Simulation summary

When Mg3Au3Ga2 (space group C2/m) is calculated with r²SCAN, the R(450 nm) is 81 %, the R(550 nm) is 82 %, the R(633 nm) is 81 % and the R(650 nm) is 81 %.

We ran r²SCAN on Sn3PdCa3 (space group C2/m) and found that its resistivity–mean free path product along the worst axis is 66.4 ×10⁻¹⁶ Ω m².

We ran r²SCAN+rVV10 on In2AgTlCl8 (space group R-3) and found that its ΔHf is -1.2 eV per atom.

When GeOSe (space group Cc) is calculated with r²SCAN, the energy separation between the two highest valence bands is 0.98 eV.

We ran r²SCAN+U on UNa3O4 (space group I4/mmm) and found that its ΔHf is -2.6 eV per atom. In the lab, UNa3O4 (phase not stated) shows a formation enthalpy of -2024 kJ/mol (298.15 K, solution calorimetry).

We ran HSE on Nowotny chimney-ladder Tc4Si7 and found that its calculated Eg is 1.7 eV.

When RuRh3Sr8O16 (space group I-4) is calculated with r²SCAN, the B0 is 137 GPa.

When In2FeSe4 (space group I-42m) is calculated with r²SCAN+rVV10, the energy above the hull (EAH) is 14 meV per atom, the energy of cohesion is 3.58 eV per atom and the mass per unit volume is 5.25 g/cm³.

We ran r²SCAN on IrRuMnV (space group F-43m) and found that its second-order elastic constant C11 is 361 GPa, its second-order elastic constant C12 is 189 GPa and its second-order elastic constant C44 is 137 GPa.

We ran r²SCAN on Al2La5Ge2 (space group Cmce) and found that its perceptual lightness L* is 76, its CIELAB a* is -1, its CIELAB b* (+ yellow, − blue) is 1 and its C* is 2.

When ThCu2Rb2Te4 (space group C2/m) is calculated with r²SCAN+rVV10, the effective mass of electrons along the crystallographic b axis is 0.40 m_0, the conduction-band effective mass at 2° from the c axis is 0.44 m_0 and the electron effective mass at 2° from the normal to the bc plane is 4.3 m_0.

We ran r²SCAN on Cu2PtMg3 (space group P-3m1) and found that its DOS at EF is 0.31 per eV per atom.

We ran r²SCAN on Pd5MgS (space group P4/mmm) and found that its volume-normalized absorption cross section of a small nanosphere in water (400–700 nm) is 18 μm²/μm³ and its volume-normalized absorption cross section of a small nanosphere in water (700–1350 nm) is 2.8 μm²/μm³.

When Sn2IrSr (space group P21/m) is calculated with r²SCAN, the ΔHf is -0.6 eV per atom.

We ran r²SCAN on Sc5PS5 (space group C2/m) and found that its interband imaginary permittivity ε″ at 3 eV is 4.3 and its interband imaginary permittivity ε″ at 5 eV is 7.1.

We ran r²SCAN on LaYRu2Si2 (space group P4mm) and found that its calculated Eg is 0.0 eV.